Calculations on an F atom (bonded to 2 Zn of the surface) of the adsorbed product of the step WF5* → WF4* + F* (earlier: WF6 dissociates at its bond to F) on bare wurtzite ZnO(10-10) (coverage 0.75 per nm²) with r²SCAN+rVV10 (remark: the product may have lower forms) yield a shortest bond length F-Zn (to the surface) of 1.90 Å, a longest bond length F-Zn (to the surface) of 2.05 Å and a height above the adsorbate-free surface's top heavy atom of 1.4 Å.